Calculated properties

Al2TaNbO8 [Cm] by HSE06 → calculated band gap 5.16 eV
Li2TaNbO6 [R-3], (11-20) facet, 7.8 Å thick by HSE06@PBE → calculated band gap 4.61 eV